Computed values

We ran RPBE on Sn at the coincidence interface of Cu(111) with Al-terminated wurtzite AlN(0001) (one solute atom per 0.72 nm², matched at 13:9 surface cells, rotated by 13.9°, AlN strained by -2.2% and -2.2%) (remark: the same calculation in r2SCAN missed its lab check; an idealized interface, with no sites tried inside the AlN; the conductor would break within itself first) and found that its Rice-Wang change in the work of separation per solute atom (negative if embrittling) (solute on the Cu fracture surface) is -0.82 eV.
When an O atom (bonded to 1 In and 2 Ga; 3.57 Å from the defect) at an O vacancy holding two H (charge +2; as one H on metal and a hydroxyl; the missing O was bonded to 2 In and 1 Ga; nearest metals Ga at 1.8 Å, In at 2.1 Å, In at 3.0 Å, Ga at 3.7 Å and Ga at 3.7 Å) in glassy InGaZnO4 is calculated with r²SCAN (remark: not checked against measurements; a learned potential made the glass; without the cell's charged background, about 0.2 eV higher per unit of positive charge; with the core hole its sign may differ), the initial-state O 1s binding-energy shift (relative to its element's mean in the defect-free film) is 0.11 eV and the initial-state O 1s binding-energy shift (relative to the same atom without the defect) is 0.34 eV.
We ran r²SCAN+rVV10 on the reaction H(g) → H(surface) on H-passivated Si(111) slab, one H per top Si atom, with 5.2 H per square nanometre adsorbed on it (cell area 1.15 nm²) (remark: this method missed its lab check on metals; a rebuilt layer, which a real surface needn't reach) and found that its mean reaction energy (from zero up to this coverage) is -2.24 eV.
When gaseous SnH2Et (name: ethyldihydridotin) is calculated with ωB97M-V//ωB97X-D3(BJ), the Sn 5p share of the orbital emptied by vertical ionization is 69 %, the Sn 5s share of the orbital emptied by vertical ionization is 11 %, the H 1s share of the orbital emptied by vertical ionization is 8 %, the C 2p share of the orbital emptied by vertical ionization is 8 % and the root-mean-square radius of the orbital emptied by vertical ionization is 1.9 Å.